Calculations on bromine-doped CdTe (F-43m) with a dopant concentration of 9.0×10²⁰ atoms/cm³ (6.25% of the tellurium replaced) (periodic doping, neutral charge state, lattice vectors held at pristine r2SCAN+rVV10 values, SOC off) with LAK on r2SCAN geometries (remark: the same calculation in HSE06 missed its lab check; the sampled k-points may miss some valleys) yield a conduction-electron optical mass m_opt of 0.372 m0 and a ħω_p of 1.83 eV.

With TASK on r2SCAN geometries, we obtain for InAlP2:Si (P-4m2, 12.5% of Al sites, [Si] = 1.4×10²¹ cm⁻³) (ordered alloy, neutral dopants in a periodic supercell, undoped r2SCAN lattice parameters, without SOC) (remark: the same calculation in HSE06 missed its lab check; the sampled k-points may miss some valleys) a conduction-electron optical mass m_opt of 0.495 m0 and a ħω_p of 1.95 eV.